Simulation summary

Q: What does harmonic transition-state theory on rev-vdW-DF2 give for the reaction Ru(CH3)Cp(CO)2* + O* → Ru(CH3)Cp(CO)* + CO2* on Ru(0001) precovered with 10.1 O per nm² (1.59 nm² cell) (remark: this method missed its lab check on clean surfaces' barriers; the barrier may be too high, as the path starts above the reactants' lowest state; the barrier may be too low, as DFT didn't follow the whole path; DFT didn't follow the whole path; may be too fast, as any rise to the separated fragments isn't counted)?
A: The base-10 logarithm of the per-site forward rate constant in s⁻¹ at 200 °C and unit coverages is -4.7, the base-10 logarithm of the per-site forward rate constant in s⁻¹ at 300 °C and unit coverages is -1.4 and the base-10 logarithm of the per-site forward rate constant in s⁻¹ at 400 °C and unit coverages is 1.0.

Q: What does harmonic transition-state theory on r2SCAN+rVV10//rev-vdW-DF2 give for CH3CCH* → CH2CCH* + H* on Ir(100) (remark: the same calculation in rev-vdW-DF2 missed its lab check on barriers)?
A: The decadic logarithm of the forward rate coefficient in s⁻¹ at 200 °C is 7.8, the decadic logarithm of the forward rate coefficient in s⁻¹ at 300 °C is 8.7, the decadic logarithm of the forward rate coefficient in s⁻¹ at 400 °C is 9.3, the log10 kb (s⁻¹ per site, unit coverages) at 300 °C is 5.8 and the common logarithm of the reaction probability per molecule striking the surface from the gas at 300 °C is 0.0.

Q: What does harmonic transition-state theory on RPBE//rev-vdW-DF2 give for the reaction CH3C(O)O* + O* → CH2C(O)O* + OH* on Rh(100)?
A: The base-10 logarithm of the per-site forward rate constant in s⁻¹ at 200 °C and unit coverages is -2.5, the base-10 logarithm of the per-site forward rate constant in s⁻¹ at 300 °C and unit coverages is -0.2, the base-10 logarithm of the per-site forward rate constant in s⁻¹ at 400 °C and unit coverages is 1.4 and the log10 kb (s⁻¹ per site, unit coverages) at 300 °C is 4.9.